DFT results

crystal & space group & case & method & remark & result \\
\hline
YAG garnet & - & substitutional Fe impurity at the Y site (Fe_Y) & DD-RSH-CAM & - & Fe–O nearest-neighbour bond length for charge +3 1.89 angstrom; off-center displacement of Fe (charge state +3) 0.71 angstrom; Fe–O nearest-neighbour bond length for charge +2 1.94 angstrom; off-center displacement of Fe (charge state +2) 0.67 angstrom; Fe–O nearest-neighbour bond length for charge +1 1.94 angstrom; off-center displacement of Fe (charge state +1) 0.66 angstrom \\
HZO & P-1 & substitutional Fe impurity at the Zr site (Fe_Zr), ordered phase of the alloy & HSE06 & this charge state isn't settled & Fe–O nearest-neighbour bond length for charge -2 2.08 angstrom; off-center displacement of Fe (charge state -2) 0.08 angstrom \\
rutile germanium dioxide & - & Fe interstitial (Fe_i) & HSE06 & - & Fe–O nearest-neighbour bond length for charge +4 1.75 angstrom; Fe–O nearest-neighbour bond length for charge +3 1.80 angstrom; Fe–O nearest-neighbour bond length for charge +1 1.84 angstrom \\
ferroelectric LiNbO3 & R3c & Fe on Li's site & HSE06 & - & Fe–O nearest-neighbour bond length for charge +7 1.79 angstrom; off-center displacement of Fe (charge state +7) 0.34 angstrom; Fe–O nearest-neighbour bond length for charge +5 1.83 angstrom; off-center displacement of Fe (charge state +5) 0.25 angstrom; Fe–O nearest-neighbour bond length for charge +4 1.83 angstrom; off-center displacement of Fe (charge state +4) 0.23 angstrom \\